Calculated properties

compound & symmetry & system & theory & remark & result & measured \\
\hline
monoclinic KYSiSe$_{2}$S$_{2}$ & P2$_{1}$ & - & evGW@r2SCAN & - & calculated electronic band gap 4.52 eV & - \\
tetragonal Ca$_{4}$InSnGe$_{4}$ & P4/m & - & BEEF-vdW & - & mean atomic volume 25.3 Å^3/atom & - \\
trigonal AsSCl & P3m1 & - & r2SCAN+D3(BJ) & - & effective mass of electrons 0.50 mₑ & - \\
monoclinic Ba$_{2}$In$_{2}$Bi$_{2}$P & C2/m & (0 1 0) facet, 4.3 Å thick layer & hybrid DFT (HSE06) & - & calculated electronic band gap 0.00 eV & - \\
monoclinic SrInClBr$_{2}$ & P2$_{1}$/m & (0 1 0) facet, 14.1 Å thick layer & hybrid DFT (HSE06) & - & electron affinity 2.04 eV & - \\
cubic Cs$_{2}$MnZnF$_{6}$ & Fm-3m & In atom occupying a Zn lattice site, 1-in-4 replacement & hybrid DFT (HSE06) & - & calculated max. energy gap near E$_{F}$ 1.696 eV; calculated energy gap between occupied and unoccupied states 1.338 eV; net spin magnetic moment per cell 19 μ_B; largest local magnetic moment (spin contribution) 4.651 μ_B & - \\
cubic V$_{6}$WGe & Pm-3 & Mo atom occupying a W lattice site, 1-in-4 replacement & DFT (PBEsol) & - & electronic density of states near the Fermi level (within about 0.4 eV) 0.929 states/eV per atom & - \\
monoclinic Mg$_{2}$BN$_{2}$Br & C2/c & (0 0 1) facet, 12.2 Å thick layer & DFT (LDA) & - & electron affinity 2.98 eV & - \\
rutile-type NiF$_{2}$ & - & - & DFT (LDA) & - & largest local magnetic moment (spin contribution) 1.564 μ_B & ordered moment = 2 μB (tetragonal, for Ni, 23 K) \\
monoclinic In$_{2}$Te$_{3}$ & C2/m & nanosheet, thickness of 2 layers & HISS & - & ionisation energy 5.50 eV & - \\
rhombohedral CoPt$_{3}$Cu$_{3}$ & R3m & - & MACE-MPA-0 (machine-learned potential) & without LO-TO splitting & highest-frequency Γ mode without LO–TO splitting 233 1/cm & - \\
monoclinic RuInI$_{6}$ & C2 & - & MACE-MPA-0+D3(BJ) (machine-learned potential) & - & softest optical mode frequency at q = 0 (negative if unstable) 41.11 1/cm & - \\
tetragonal Ru$_{6}$IrAg & P4/mmm & neutral interstitial O, supercell size: 32 atoms & hybrid DFT (HSE06) & - & electronic density of states near the Fermi level (within about 0.4 eV) 0.836 states/eV per atom & - \\
marcasite-type NiAs$_{2}$ & - & (1 0 0) facet, 9.5 Å thick layer & DFT (PBEsol) & - & work function φ 4.78 eV & - \\
Ba2In7Al & P-4m2 & neutral In-on-Al antisite, 40-atom cell, from the pure elements & SevenNet-0 (machine-learned potential) & - & defect formation enthalpy ΔH$_{f}$ -0.36 eV & - \\
LaHg$_{2}$ & - & film, in (11-20) orientation,, slab thickness of about 8 Å & DFT (LDA) & - & electronic density of states near the Fermi level (within about 0.2 eV) 0.928 states/eV per atom & - \\